## Sr4LaAsSe4 [P42/m]
r2SCAN+rVV10 results
average volume per atom: 30.2 Å³ per atom

## rhombohedral CeCuZn7Co15S32 [R3m]
r²SCAN results
mass density: 4.75 g cm⁻³
atomization energy per atom: 3.96 eV per atom

## orthorhombic CaNi4Al [Cmmm], (201) surface plane, no spin
GGA-PBEsol results
work function Φ: 3.95 eV

## hexagonal CoAl3 [P63/mmc], (20-21) surface plane, no spin
r²SCAN results
γ_surf: 1.66 J/m²

## tetragonal SmThGe2 [I41/amd]
r²SCAN results
mass density: 8.26 g cm⁻³
energy above the convex hull of competing phases: 30 meV atom⁻¹
electronic density of states at the Fermi level N(EF): 0.48 per eV per atom

## orthorhombic ZnNiMnO4 [Imma]
r2SCAN+U results
elastic shear modulus: 72 GPa
Young's modulus of elasticity: 192 GPa

## trigonal Mg2CdB30C6N24 [P-3], (0001) surface plane
r²SCAN results
valence band maximum below the vacuum level: 5.57 eV

## Rb2ZnSiH6 [R-3m], (01-18) surface
r²SCAN results
γ_surf: 0.11 J/m²

## orthorhombic Be2GaSi2N5 [C2221], (011) surface plane
r²SCAN results
γ_surf: 2.47 J/m²

## orthorhombic Ba2Ca2Cu2Ga2O6SeS [Pmma]
r²SCAN results
average volume per atom: 14.9 Å³ per atom

## rhombohedral Sc2MnAl3 [R-3m]
r²SCAN results
calculated band gap Eg: 0.00 eV

## stannite Cu2ZnSiS4
r²SCAN results
bulk modulus K: 88 GPa

## chalcopyrite CuAlS2 [I-42d]
HSE results
calculated band gap Eg: 3.16 eV
experiment: band gap 3.5 eV (chalcopyrite, 298 K)

## orthorhombic CuNi2Te2 [Pmm2]
r²SCAN results
average volume per atom: 17.7 Å³ per atom

## tetragonal In4Se5S [I-4m2]
r²SCAN results
average volume per atom: 26.9 Å³ per atom

## triclinic Sm3Sc(HO2)(SeO4)4(OH)3·4H2O [P1]
HSE results
remark: 4f levels left out
calculated band gap Eg: 4.80 eV

## rhombohedral Mg24Pt16Zn9 [R3m]
r²SCAN results
average volume per atom: 17.1 Å³ per atom

## ZrTi3C2 [P-3m1]
r²SCAN results
elastic shear modulus: 52 GPa
Young's modulus of elasticity: 138 GPa

## rhombohedral TiVCN [R3m]
r²SCAN results
bulk modulus K: 274 GPa

## orthorhombic HgZnBeTe3 [Imm2]
r2SCAN+rVV10 results
elastic shear modulus: 23 GPa
Young's modulus of elasticity: 60 GPa

## orthorhombic AgTiO2F [Ima2]
r²SCAN results
mass density: 5.89 g cm⁻³
atomization energy per atom: 5.28 eV per atom

## monoclinic PbV2O7 [P21]
r2SCAN+U results
mass density: 4.09 g cm⁻³
energy above the convex hull of competing phases: 53 meV atom⁻¹

## monoclinic BiSc2SbO8 [P2/c]
r2SCAN+rVV10 results
total magnetic moment per atom: 0.00 μ_B/atom

## cubic Th3Pd20Ge6 [Fm-3m]
GGA-PBEsol results
Wulff-shape surface energy Σγ_hkl A_hkl/ΣA_hkl: 1.28 J/m²
percentage area of the main crystallographic form in the equilibrium habit: 78 %
flatness of the Wulff polyhedron: 1
elongation of the Wulff shape: 1
sphericity of the equilibrium crystal shape: 0.91
formation energy ΔEf for a 5 nm crystallite: -0.530 eV per atom